When a defect pair of Nb on the Mo site and O on the S site in 2H-MoS2 (P6_3/mmc) (2H polytype, at the measured lattice, charge -1, Cs symmetry, local vibrational mode: the 2nd highest of 4) is calculated with r²SCAN (remark: may lie within the host's longitudinal optical band), the share of the mode's kinetic energy (on the defect's O) is 0.86, the share of the mode's kinetic energy (on a Mo 2.06 Å from the defect's O, the higher in share of 2 such) is 0.05, the share of the mode's kinetic energy (on a Mo 2.06 Å from the defect's O, the lower in share of 2 such) is 0.04, the share of the mode's kinetic energy (on a Nb 2.08 Å from the defect's O) is 0.02 and the angle of the motion from the c axis (for the defect's O) is 90 degrees. We ran r²SCAN on a defect pair of O on the P site and a Ga vacancy in zincblende GaP (F-43m) (charge -2, C3v symmetry, local vibrational mode: the highest of 2, 2-fold degenerate) (remark: the cell may be too small) and found that its share of the mode's kinetic energy (on the defect's O) is 0.85. We ran r²SCAN on Al on La's site next to a vacancy of O in hexagonal La2O3 (P-3m1) (charge +1, at a 6-fold site of O, C1 but nearly Cs symmetry, local vibrational mode: the 2nd highest of 4, mainly a stretch of O-Al) and found that its share of the mode's kinetic energy (on the defect's Al) is 0.42, its share of the mode's kinetic energy (on an O 1.80 Å from the defect's Al, the highest in share of 3 such) is 0.39, its share of the mode's kinetic energy (on an O 1.80 Å from the defect's Al, the 2nd highest in share of 3 such) is 0.10, its share of the mode's kinetic energy (on an O 1.80 Å from the defect's Al, the 3rd highest in share of 3 such) is 0.03 and its angle of the motion from the c axis (for the defect's Al) is 89 degrees. When B on Ga's site next to interstitial N in wurtzite GaN (P63mc) (charge -1, Cs symmetry, local vibrational mode: the 3rd highest of 10, shared by the defect's N and B) is calculated with r²SCAN, the share of the mode's kinetic energy (on the defect's B) is 0.29, the share of the mode's kinetic energy (on the defect's N) is 0.21, the share of the mode's kinetic energy (on an N 1.65 Å from the defect's B) is 0.19, the share of the mode's kinetic energy (on an N 1.48 Å from the defect's N) is 0.10, the share of the mode's kinetic energy (on an N 1.69 Å from the defect's B) is 0.08 and the share of the mode's kinetic energy (on an N 1.70 Å from the defect's B) is 0.07. We ran r²SCAN on a defect pair of Re on the W site and interstitial H in 2H-WSe2 (2H polytype, at the measured lattice, charge +1, C2v symmetry, local vibrational mode: the highest of 3) and found that its share of the mode's kinetic energy (on the defect's H) is 1 and its angle of the motion from the c axis (for the defect's H) is 90 degrees. When a defect pair of Cu on the Zn site and interstitial Li in wurtzite ZnO (charge 0, Cs symmetry, local vibrational mode: the 7th highest of 7, mainly a stretch of Zn-Li, in a phonon gap) is calculated with r²SCAN, the share of the mode's kinetic energy (on the defect's Li) is 0.28, the share of the mode's kinetic energy (on an O 1.85 Å from the defect's Li, the higher in share of 2 such) is 0.18, the share of the mode's kinetic energy (on an O 1.85 Å from the defect's Li, the lower in share of 2 such) is 0.11, the share of the mode's kinetic energy (on a nearby Zn) is 0.07, the share of the mode's kinetic energy (on a Zn 2.43 Å from the defect's Li, the higher in share of 2 such) is 0.06 and the share of the mode's kinetic energy (on a Zn 2.43 Å from the defect's Li, the lower in share of 2 such) is 0.04. We ran r²SCAN on a defect pair of P on the C site and a Si antisite on the C site in 4H-SiC (4H polytype, charge +1, Cs symmetry, local vibrational mode: the highest of 3, in a phonon gap) and found that its share of the mode's kinetic energy (on the defect's Si) is 0.47, its share of the mode's kinetic energy (on a Si 2.14 Å from the defect's Si) is 0.14, its share of the mode's kinetic energy (on a Si 2.15 Å from the defect's Si, the highest in share of 3 such) is 0.10, its share of the mode's kinetic energy (on a Si 2.15 Å from the defect's Si, the 2nd highest in share of 3 such) is 0.09, its share of the mode's kinetic energy (on a Si 2.15 Å from the defect's Si, the 3rd highest in share of 3 such) is 0.05 and its angle of the motion from the c axis (for the defect's Si) is 46 degrees. When a defect pair of an Al substitutional and interstitial C in diamond (C) (charge -2, Cs symmetry, local vibrational mode: the 4th highest of 5 found about its light atoms, mostly of atoms other than the defect's C) is calculated with r²SCAN (remark: the defect has a further local mode, which wasn't calculated), the share of the mode's kinetic energy (on a C 1.32 Å from the defect's C) is 0.39, the share of the mode's kinetic energy (on a nearby C, the highest in share of 3 such) is 0.25, the share of the mode's kinetic energy (on a nearby C, the 2nd highest in share of 3 such) is 0.14, the share of the mode's kinetic energy (on a C 1.39 Å from the defect's C) is 0.07 and the share of the mode's kinetic energy (on a nearby C, the 3rd highest in share of 3 such) is 0.06.